Calculations on a freestanding 1.19-nm-diameter nanowire oriented along the [10-10] direction of Co (cobalt) [P63/mmc, hexagonal] (46 atoms per unit cell) with PBEsol (remark: not checked against measurements) yield an excess energy with respect to bulk at 0 K of 0.657 eV per atom and an energy relative to bulk, normalised to the nominal surface area (T = 0 K) of 3.04 J m-2. Calculations on a surface Ru atom (bonded to H and 9 Ru; 1.2 Å below the adsorbate-free surface's top heavy atom; one of 2 alike) beside intact adsorbed Hf(NEtMe)4 on Ru(0001)-p(2×2)-O (θ = 1/4, hcp sites) (θ = 0.57 nm⁻²) with r2SCAN ΔSCF on r2SCAN+rVV10 geometries (remark: its lab check passed, but had no case like this) yield a binding energy of the Ru 3d5/2 photoemission line (zero at the Fermi level, calibrated using one measured line) of 279.54 eV, a Ru 3d5/2 chemical shift referenced to the substrate's own Ru 3d5/2 line of -0.46 eV, a Ru 3d5/2 XPS shift due to initial-state effects, measured from the substrate's own peak of -0.42 eV and a final-state contribution to the Ru 3d5/2 core-level shift relative to the substrate peak of -0.04 eV. Calculations on the ligand transfer F* + Al(CH3)3 → CH3* + AlF(CH3)2, which hands CH3 to a top Al atom (originally bonded to 2 O and 2 F; already with 2 CH3 in place of as many F) on α-Al2O3(0001) slab with a fluorinated surface holding 10.2 F per nm² (1.37 nm² surface cell) with r2SCAN+rVV10 (remark: not checked against measurements; the starting surface has a lower form) yield an adsorption energy E_ads prior to reaction, with negative values for exothermic adsorption of -1.16 eV and an E(adsorbed products) − E(separated reactants) of 0.54 eV. With PBEsol on rescaled r2SCAN geometries, we obtain for S trapped at a vacancy of Ni in Ni2Al3 [P-3m1] (S next to 7 Al) (remark: not checked against measurements; the lowest interstitial has a host atom off its site, which may take a high barrier to reach; in the undisturbed crystal it would dissolve less, bind to vacancies more strongly and perhaps move faster) an interstitial S–vacancy binding energy without zero-point correction (positive = attractive) of 1.25 eV and a S–vacancy binding energy (relative to interstitial S, positive for attraction, with r2SCAN ZPE correction) of 1.25 eV.